Computed values

Formula, Space group, Functional, Result
CaPd3O4, "Pm-3n, No. 223", DFT (r2SCAN), electric field gradient Vzz at Ca 0.00 ×10²¹ V/m²; electric field gradient Vzz at O -12.6 ×10²¹ V/m²; asymmetry parameter of the electric field gradient at O 0.00; unsigned quadrupole coupling constant (QCC) of O 7.78 MHz; highest O NQR frequency 2.33 MHz
C11H15N5S, "P-1, No. 2", r2SCAN+rVV10, volume per atom 9.1 Å3/atom
TaNb6W, "Amm2, No. 38", DFT (r2SCAN), unscreened plasma frequency 7.24 eV; rms Fermi velocity ⟨v_F²⟩^(1/2) 5.51 ×10⁵ m/s; ρ0λ product 5.57 ×10⁻¹⁶ Ω m²; minimum plasma frequency 6.64 eV; largest principal plasma frequency 8.18 eV; best-axis ρλ 4.42 ×10⁻¹⁶ Ω m²
KGaZrBr6, P-31c, r2SCAN+rVV10, conduction-band density-of-states effective mass 21 m0; Nc at 300 K 2.3e+21 per cm³; CB1–CB2 separation 0.00 eV; hole eff. mass 8.8 m0; hole DOS effective mass 14 m0; effective valence band density of states (300 K) 1.3e+21 per cm³